RPBE ΔSCF on r2SCAN+rVV10 geometries predicts that a surface Ru atom (bonded to 6 Al and 4 Ru, and to Si of the adsorbate; 0.1 Å above the adsorbate-free surface's top heavy atom; one of 2 alike) beside intact adsorbed SiH2 on clean (110) surface of RuAl (areal coverage of 1.00 per square nanometer) (remark: its lab check passed, but had no case like this; its calibration, in a metal, may not carry over; at best metastable, as a reacted form is lower) has a Ru 3d5/2 binding energy (referenced to the Fermi level, calibrated to one measured line) of 278.82 eV. PBEsol ΔSCF on r2SCAN+rVV10 geometries gives a surface Ru atom (bonded to 9 Ru, and to O of the adsorbate; 1.2 Å below the adsorbate-free surface's top heavy atom) beside reacted N2O (split into N2 (on Ru) and O (on Ru)) on (2×2)-O_hcp/Ru(0001) at θ_O = 0.25 (areal coverage of 0.99 per square nanometer) (remark: other products may be lower) a Ru 3d5/2 binding energy (referenced to the Fermi level, calibrated to one measured line) of 279.88 eV and a ΔE_B(Ru 3d5/2) relative to the substrate line of -0.11 eV.